[r2SCAN meta-GGA] orthorhombic Ba3MgGe2 [No. 72]: zz component of the Mg electric-field-gradient tensor in its principal axis system = -0.085 ×10²¹ V/m², Mg quadrupolar asymmetry parameter η_Q = 0.93, Mg quadrupolar coupling constant C_Q (absolute value) = 0.408 MHz, highest Mg NQR frequency = 0.109 MHz, zz component of the Ge electric-field-gradient tensor in its principal axis system = 6.30 ×10²¹ V/m², Ge quadrupolar asymmetry parameter η_Q = 0.70